Computed values

formula; symmetry; method; remark; result
Na1 O8 Sr6; P21/c, #14; DFT (r2SCAN); the magnetic order is undecided; "largest atomic moment 0.35 μB; magnetisation 0.05 T; lead of parallel spins over the best other order 0.0 meV per magnetic atom"
Ag1 O6 Sr4; C2/c, #15; DFT (r2SCAN); -; "largest atomic moment 0.27 μB; lead of parallel spins over the best other order -3.2 meV per magnetic atom"
Mo1 Rb1 Se32 Sn30; P1, #1; r²SCAN+rVV10; the magnetic order is undecided; "largest atomic moment 1.95 μB; magnetisation 0.02 T; lead of parallel spins over the best other order 0.0 meV per magnetic atom"
Al4Mo2O9; C2/m; r²SCAN+U; -; "largest atomic moment 1.68 μB; magnetisation 0.00 T; lead of parallel spins over the best other order -184 meV per magnetic atom"
Al12 Mo12 N1 O35; Cm, #8; r²SCAN+U; the magnetic order is undecided; "largest atomic moment 1.74 μB; magnetisation 0.02 T"
LaMn2AuTe2O12; P-1; r²SCAN+U; -; "largest atomic moment 2.61 μB; magnetisation 0.00 T; lead of parallel spins over the best other order -1 meV per magnetic atom"
B1 Fe15 Ge1 Mn39; P1, #1; DFT (r2SCAN); -; "largest atomic moment 3.61 μB; magnetisation 0.00 T; size of the spin polarisation at Fermi level 0.00 %"
Ca1 Fe1 La1 Mg1 O6; Pc, #7; r²SCAN+rVV10; -; "largest atomic moment 2.35 μB; magnetisation 0.00 T; lead of parallel spins over the best other order -11 meV per magnetic atom"